(Be, Hf) co-doped layered hexagonal AlN with 25% Be and 25% Hf on the cation sites, layers held flat, zero stress, one Al24Be12Hf12N48 special quasirandom structure (SQS); r2SCAN+rVV10; effective coordination number of nitrogen 3.8; average bond length lav of N 1.924 Å
rock salt AlN with Ca on 4.17% of the cation sites and Ge on 4.17% of the cation sites, stress-free, one quasi-random Al44Ca2Ge2N48 cell; r2SCAN+rVV10; effective coordination number of nitrogen 5.9; average bond length lav of N 2.032 Å
(Ca, Si) co-doped layered hexagonal GaN with 8.33% Ca and 8.33% Si on the cation sites, layers held flat, in-plane lattice fixed to that of wurtzite (0001) at +2% biaxial strain, one Ga40Ca4Si4N48 special quasirandom structure; r2SCAN+rVV10; effective coordination number of nitrogen 3.2; average bond length lav of N 1.891 Å
B1-phase AlN with Li occupying 8.33% and Ta occupying 8.33% of cation sites, zero stress, one Al40Li4Ta4N48 special quasirandom structure (SQS); r2SCAN+rVV10; effective coordination number of nitrogen 5.8; average bond length lav of N 2.036 Å
rock salt AlN with Mg on 25% of the cation sites and W on 8.33% of the cation sites, stress-free, one quasi-random Al32Mg12W4N48 cell; r2SCAN+rVV10; effective coordination number of nitrogen 5.7; average bond length lav of N 2.055 Å
beryllium- and germanium-codoped wurtzite GaN, with 12.5% and 12.5% of cation sites occupied, respectively, zero stress, one Ga36Be6Ge6N48 special quasirandom structure (SQS); r2SCAN+rVV10; effective coordination number of nitrogen 3.9; average bond length lav of N 1.909 Å
(Ca, Ti) co-doped layered hexagonal AlN with 16.7% Ca and 16.7% Ti on the cation sites, layers held flat, in-plane lattice fixed to that of wurtzite (0001) at -3% biaxial strain, one Al32Ca8Ti8N48 special quasirandom structure; r2SCAN+rVV10; effective coordination number of nitrogen 3.1; average bond length lav of N 1.851 Å
Si-doped layered hexagonal Al0.75Sc0.25N with charge-compensating cation vacancies (Si on 6.25%, vacancies on 2.08% of cation sites), layers held flat, in-plane lattice fixed to that of wurtzite (0001) at -3% biaxial strain, one Al32Sc12Si3N48 special quasirandom structure; r2SCAN+rVV10; effective coordination number of nitrogen 3.0; average bond length lav of N 1.805 Å
zinc blende AlN with Ca on 16.7% of the cation sites and Sn on 16.7% of the cation sites, stress-free, one quasi-random Al32Ca8Sn8N48 cell; r2SCAN+rVV10; effective coordination number of nitrogen 3.5; average bond length lav of N 1.946 Å
(Mg, Zr) co-doped layered hexagonal AlN with 8.33% Mg and 8.33% Zr on the cation sites, layers held flat, in-plane lattice fixed to that of wurtzite (0001) at +3% biaxial strain, one Al40Mg4Zr4N48 special quasirandom structure; r2SCAN+rVV10; effective coordination number of nitrogen 4.1; average bond length lav of N 1.926 Å
magnesium and tungsten co-doped zinc blende AlN, 37.5 at.% Mg and 12.5 at.% W on the cation sublattice, zero stress, one Al24Mg18W6N48 special quasirandom structure (SQS); r2SCAN+rVV10; effective coordination number of nitrogen 3.6; average bond length lav of N 1.932 Å
(Zn, Si) co-doped layered hexagonal AlN with 16.7% Zn and 16.7% Si on the cation sites, layers held flat, in-plane lattice fixed to that of wurtzite (0001) at -2% biaxial strain, one Al32Zn8Si8N48 special quasirandom structure; r2SCAN+rVV10; effective coordination number of nitrogen 3.3; average bond length lav of N 1.780 Å